Simulation summary

Calculations on KSbTe₂ [R3̄m] with r²SCAN+rVV10 yield a volume of 35.0 Å³ per atom. With r2SCAN, we obtain for chloromagnesite (MgCl₂) a hole mass in the heaviest direction of 5.47 mₑ, a holes' distance to the next band at their edge of 0.29 eV, an electrons' least distance to the next band, among the states near their edge of 1.27 eV, a holes' least distance to the next band, among the states near their edge of 0.20 eV and a mean hole mass within the layers in r2SCAN of 5.47 mₑ. Calculations on K₄P₂S₆ [C2/m] with r2SCAN yield a density of 1.93 g/cm³, an energy above competing phases of 29 meV/atom and a cohesive energy of 3.42 eV/atom. With PBEsol, we obtain for Mg₂RhPt [Fm3̄m] a volume of 14.9 Å³ per atom. Calculations on WMoS4 [P-6m2] (carriers: electrons) with HSE06 yield an electron mass in HSE06, in the lightest direction of 0.45 mₑ, an electron mass in HSE06, in the heaviest direction of 0.52 mₑ, a density-of-states mass of the electrons in HSE06 of 1.10 mₑ, an assured density-of-states mass of the electrons in HSE06 of 1.09 mₑ, a complexity factor of the electrons in HSE06 of 3.3 and an assured complexity factor of the electrons in HSE06 of 3.3. Calculations on NaSrLaF6 [P3] with r2SCAN yield an electronic permittivity by r2SCAN of 2.34. With r²SCAN+rVV10, we obtain for ZnAs₂ [P2₁/c] a hole mass in the heaviest direction of 6.85 mₑ, a holes' distance to the next band at their edge of 0.47 eV, an electrons' least distance to the next band, among the states near their edge of 0.38 eV, a holes' least distance to the next band, among the states near their edge of 0.00 eV, a distance from the electrons' edge to the other spin's of 0.00 eV and a distance from the holes' edge to the other spin's of 0.00 eV. In experiments on it, the hole mass is 2.45 m_e (monoclinic). Calculations on K₂SrCoH₅ [I4mm] with r2SCAN yield a volume of 14.9 Å³ per atom. With r2SCAN, we obtain for RuOs₃Si₄ [R3] (remark: without LO-TO splitting) a top optical phonon of 472 cm⁻¹. Calculations on defect chalcopyrite CdIn2Te4 [I-4] with a fit to the RPA's screening (on r²SCAN's bands) yield an inverse range of the screening of 1.13 Å⁻¹. Calculations on B2 ThSb with r2SCAN yield a share of sunlight that a flat surface absorbs of 51 %, a plasmonic quality −ε1/ε2 at 800 nm of 0.00, a reflectance at 800 nm of 45 % and a transmittance of daylight through a film 10 nm thick of 19 %. Calculations on Sr₃Ir₄Ge₄ [I4̄3m] with PBEsol yield a resistivity at 300 K of a square wire 8 nm wide of 180.0 μΩ cm.